First-principles data

Zn₂SnMgO₄ [P4̄2m], -1.6% uniaxial strain along [001] by DFT-PBEsol → energy relative to the unstrained structure 0.625 meV atom⁻¹, σ (uniaxial, tension positive) -0.823 GPa
AlInAsSb [Pmm2], -1.5% biaxial strain in the (100) plane by PBE+D4 → calculated lowest direct bandgap 0.225 eV
AlGaO₃ [Cm], -2% biaxial strain in the (001) plane by DFT-PBE → conduction-band effective mass 0.32 m_e
Ta2TiC3 [P-3m1], -3% uniaxial strain along [0001] by PET-OMAD-S (machine-learned potential) → volume 10.5 Å³/atom